{"compound": "diamond cubic Si", "space_group": "Fd-3m", "system": "C on Si's site next to Te on Si's site, charge +1, spin 1/2, about C3v symmetry, nucleus: Si with 1 C at 1.92 Å and 3 Si at 2.36 to 2.41 Å, 1.92 Å from the atom with the most spin, mean of 3 alike", "method": "HSE06", "remark": "sensitive to the k-mesh; rough, as it's sensitive to the k-mesh; the isotropic part lacks core polarization", "isotropic HFCC of ²⁹Si [MHz]": 24.9, "anisotropic ²⁹Si hyperfine constant b (A∥ = a + 2b) [MHz]": 0.65}
{"compound": "β-Si3N4", "space_group": "P6_3/m, hexagonal", "system": "Pd_Si center, charge 0, spin 1, about C1 symmetry, nucleus: Si with 4 N at 1.69 to 1.74 Å, 3.1 Å from the atom with the most spin", "method": "DD-PBE0 on HSE06 geometries", "remark": "the ground state is unsure; the isotropic part lacks core polarization", "isotropic HFCC of ²⁹Si [MHz]": -3.21, "anisotropic ²⁹Si hyperfine constant b (A∥ = a + 2b) [MHz]": -0.79}
{"compound": "HfSiO4", "space_group": "I41/amd", "system": "Si on Hf's site next to Y on Hf's site, charge -2, spin 1/2, about C1 symmetry, nucleus: Si with 3 O at 1.70 to 1.75 Å, part of the defect and with the most spin", "method": "PBEsol on HSE06 geometries", "remark": "the isotropic part lacks core polarization", "isotropic HFCC of ²⁹Si [MHz]": -2336, "anisotropic ²⁹Si hyperfine constant b (A∥ = a + 2b) [MHz]": -47.2}
{"compound": "zinc-blende SiGe", "space_group": "F-43m, cubic", "system": "vanadium interstitial defect, an ordered alloy, charge 0, spin 1/2, about C3v symmetry, nucleus: Si with 4 Ge at 2.40 Å, 8.21 Å from the atom with the most spin, mean of 6 alike", "method": "r2SCAN on HSE06 geometries", "remark": "the ground state is unsure; the isotropic part lacks core polarization", "isotropic HFCC of ²⁹Si [MHz]": 5.05, "anisotropic ²⁹Si hyperfine constant b (A∥ = a + 2b) [MHz]": 0.14}
{"compound": "4H-SiC", "space_group": "P63mc", "system": "Mo on Si's site, 4H polytype, charge -1, spin 3/2, on the quasi-cubic site of Si, about Cs symmetry, nucleus: Si with 4 C at 1.85 to 1.91 Å, 3.16 Å from the atom with the most spin, mean of 2 alike", "method": "PBEsol on HSE06 geometries", "remark": "the isotropic part lacks core polarization", "isotropic HFCC of ²⁹Si [MHz]": -16.7, "anisotropic ²⁹Si hyperfine constant b (A∥ = a + 2b) [MHz]": -0.75}
{"compound": "Si2N2O", "space_group": "Cmc21", "system": "B on Si's site next to N on O's site, charge -1, spin 1/2, about C1 symmetry, nucleus: Si with 1 O at 1.63 Å and 3 N at 1.70 to 1.75 Å, 3.93 Å from the atom with the most spin", "method": "DD-PBE0 on HSE06 geometries", "remark": "the isotropic part lacks core polarization", "isotropic HFCC of ²⁹Si [MHz]": -7.23, "anisotropic ²⁹Si hyperfine constant b (A∥ = a + 2b) [MHz]": -0.87}